According to hybrid DFT (HSE06), ordered PdAs₀.₅P₁.₅ (No. 1) (remark: doubtful: it includes the strain energy of another functional's geometry) has an E_mix (ref. PdAs₂ and PdP₂, both C2/c) of 17.88 meV atom⁻¹.
At the hybrid DFT (HSE06) level, PdAsP (No. 9) (remark: doubtful: it includes the strain energy of another functional's geometry) shows an E_mix (ref. PdAs₂ and PdP₂, both C2/c) of 23.05 meV atom⁻¹.
At the hybrid DFT (HSE06) level, ordered PdAs₁.₅P₀.₅ (No. 1) (remark: doubtful: it includes the strain energy of another functional's geometry) shows an E_mix (ref. PdAs₂ and PdP₂, both C2/c) of 16.73 meV atom⁻¹.